Calculated properties

TiNbW2N4 (Amm2) was studied in WC, where its density of states within about 0.4 eV of the Fermi level equals 0.280 states/eV per atom. A neutral vacancy on the zirconium sublattice (VZr) (next to 1 B and 5 N) in Zr5BN4 (No. 87) (30-atom cell) was studied in r²SCAN, where its density of states within about 0.4 eV of the Fermi level equals 0.215 states/eV per atom.